Simulation summary

Formula	Symmetry	Theory	Result
monoclinic InZr₂S₄	#10	r2SCAN+rVV10	states at the Fermi level 0.35 per eV per atom
K2BaSbF	P4/mmm	r2SCAN+rVV10	electron mass (in the ab plane) 0.18 m_e; electron mass (along c) 1.2 m_e
tetragonal TiCuSn₂	#129	r²SCAN	unscreened plasma energy of free electrons 3.78 eV; least unscreened plasma energy over polarisations 3.10 eV; lowest plasmon 15.00 eV; sunlight absorbed by an opaque piece 42 %; daylight through a 10 nm film 17 %; width of hyperbolic range 0.00 eV
orthorhombic BaZrSe₃ (barium zirconium selenide)	#62	r2SCAN+rVV10	field gradient Vzz (Ba) 3.75 ×10²¹ V/m²; field gradient's asymmetry (Ba) 0.84; quadrupole coupling size (Ba) 21.4 MHz; highest NQR line (Ba) 11.9 MHz; field gradient Vzz (Zr) 1.18 ×10²¹ V/m²; field gradient's asymmetry (Zr) 0.23